r2SCAN on HSE06 geometries gives a vacancy–yttrium defect pair (Vac_O–Y_Hf) in hafnium silicate in I4_1/amd, no. 141 (charge 0, spin 1/2, about Cs symmetry, nucleus: O with 1 Si at 1.62 Å, 1 Hf at 2.11 Å and 1 Y at 2.33 Å, 3.5 Å from the atom with the most spin, mean of 2 alike) (remark: this charge is never the stable one; in a test radical the isotropic part was over 25% off the all-electron value) an isotropic ¹⁷O hyperfine constant A_iso of -5.02 MHz and an axial component of the ¹⁷O hyperfine tensor, (A∥ − A_iso)/2 of -2.12 MHz.
PBEsol on HSE06 geometries gives niobium on the zirconium site (Nb_Zr) in monoclinic zirconia (charge -1, spin 1, about C1 symmetry, nucleus: O with 3 Zr at 2.15 to 2.22 Å and 1 Nb at 2.28 Å, 2.28 Å from the atom with the most spin) an isotropic ¹⁷O hyperfine constant A_iso of 0.95 MHz, an axial component of the ¹⁷O hyperfine tensor, (A∥ − A_iso)/2 of 1.55 MHz, a ¹⁷O quadrupolar coupling constant C_Q of 0.59 MHz and a Voronoi spin population of the atom of 0.049 electrons.
PBEsol on HSE06 geometries predicts that an oxygen–oxygen defect pair (O_i–O_i) in ferroelectric orthorhombic hafnium oxide (charge +1, spin 1/2, about C1 symmetry, nucleus: O with 3 Hf at 2.07 to 2.16 Å, 2.63 Å from the atom with the most spin) (remark: this charge is never the stable one; the electron may be partly the host's own) has an isotropic ¹⁷O hyperfine constant A_iso of -3.67 MHz, an axial component of the ¹⁷O hyperfine tensor, (A∥ − A_iso)/2 of -3.07 MHz, a ¹⁷O quadrupolar coupling constant C_Q of 1.82 MHz and a Voronoi spin population of the atom of 0.018 electrons.
r2SCAN on HSE06 geometries gives a sulfur–sulfur defect pair (S_O–S_O) in alpha-quartz silica (charge +1, spin 1/2, about C2 symmetry, nucleus: O with 2 Si at 1.60 to 1.62 Å, 2.89 Å from the atom with the most spin, mean of 2 alike) (remark: in a test radical the isotropic part was over 25% off the all-electron value) an isotropic ¹⁷O hyperfine constant A_iso of -11.0 MHz and an axial component of the ¹⁷O hyperfine tensor, (A∥ − A_iso)/2 of -4.27 MHz.